{"formula": "tetragonal Fe1 Ge2 Sc2 Zn4", "sg": "I4/mmm", "case": "treated as non-magnetic", "xc": "r2SCAN", "density of states N(E) averaged over approximately EF ± 0.4 eV [states/eV per atom]": 0.498, "energy difference E − E(FM start) [meV per Fe atom]": 1023}
{"formula": "orthorhombic Al1 Pt2", "sg": "Pnma", "case": "+1.5% biaxial strain parallel to (100)", "xc": "r2SCAN", "density of states N(E) averaged over approximately EF ± 0.4 eV [states/eV per atom]": 0.353, "energy relative to the unstrained structure [meV atom⁻¹]": 6.765, "mean in-plane normal stress in the tension-positive convention [GPa]": 4.904}
{"formula": "monoclinic B4 Hf1 N4 Ti7", "sg": "Cm", "case": "in the HfSn7B4N4 lattice", "xc": "PBEsol", "remark": "doubtful: a control may not isolate what it is meant to, or may not be quite as described", "density of states N(E) averaged over approximately EF ± 0.4 eV [states/eV per atom]": 0.491}
{"formula": "V2RuIrRh8", "sg": "C2/m", "case": "+3.6% shear strain between [100] and [010]", "xc": "r2SCAN", "density of states N(E) averaged over approximately EF ± 0.4 eV [states/eV per atom]": 0.890, "energy relative to the unstrained structure [meV atom⁻¹]": 11.72, "shear stress σs [GPa]": 7.831}